Computed values

r2SCAN+U+rVV10 predicts that CrF5 (P21) has a density of states effective mass for electrons of 16 mₑ, an effective density of states for electrons at T = 300 K of 1.6e+21 cm⁻³, a gap to the next-higher conduction band in the same spin channel of 0.00 eV, an effective mass of a hole (m*_h) of 15 mₑ, a hole DOS effective mass of 15 mₑ and a 300 K effective density of valence-band states N_V of 1.5e+21 cm⁻³.
r2SCAN+rVV10 predicts that C12H2F8N2 (P21/c) has a density of states effective mass for electrons of 1.7 mₑ, an effective density of states for electrons at T = 300 K of 5.6e+19 cm⁻³, an energy difference between the first and second conduction bands of 0.20 eV, an effective mass of a hole (m*_h) of 20 mₑ, a hole DOS effective mass of 23 mₑ and a 300 K effective density of valence-band states N_V of 2.8e+21 cm⁻³.
r2SCAN predicts that Nb2OsPtSn2 (I-42d) has a density of states effective mass for electrons of 0.69 mₑ, an effective density of states for electrons at T = 300 K of 1.4e+19 cm⁻³, an energy difference between the first and second conduction bands of 0.00 eV, an effective mass of a hole (m*_h) of 0.96 mₑ, a hole DOS effective mass of 2.8 mₑ and a 300 K effective density of valence-band states N_V of 1.2e+20 cm⁻³.
r2SCAN+U predicts that Na2FeTcF8 (Cmmm) has a density of states effective mass for electrons of 18 mₑ, an effective density of states for electrons at T = 300 K of 1.9e+21 cm⁻³, a gap to the next-higher conduction band in the same spin channel of 0.16 eV, an energy separation to the opposite-spin conduction band minimum of 1.33 eV, a hole DOS effective mass of 21 mₑ and a 300 K effective density of valence-band states N_V of 2.4e+21 cm⁻³.